First-principles data

PBEsol gives a neutral In vacancy (site 1 of 2) in Mg3In2SiO8 (P1) (28-atom cell) (remark: doubtful: it relaxed to a cell whose proportions differ from the given one's by over 8%) a theoretical widest gap near the Fermi level of 2.345 eV and a theoretical gap between filled and empty levels of 0.000 eV.